DFT results

Within HSE, Ni1 Si3 V1 (space group Cmmm, no. 65) is found to have an electronic density of states near the Fermi level (within about 0.2 eV) of 0.250 states/eV per atom, a spin polarisation of the electronic states near the Fermi level of 12.24 % and a max. atomic spin moment m_s of 2.214 μ_B.